r2SCAN+rVV10 predicts that a loss peak (mostly the O-H stretch of hydrogen-bonded OH bonded to Si) in the infrared difference spectrum (after less before, reacting groups only, field normal to the surface, 20 cm-1 line width) of the step Hf-O-H* + Zr(NMe2)4 → Hf-O-Zr(NMe2)3* + HNMe2 (earlier: HfCl4 binds at O-H and loses Cl as HCl, then H2O replaces the grafted group's Cl with OH, releasing HCl (three times)) on α-cristobalite SiO2(101) with 4.9 single silanols per nm² (1.6 nm² cell) (remark: not checked against measurements; the product may have lower forms) has an IIR lost per cell (one line of equal height) of 250 km/mol.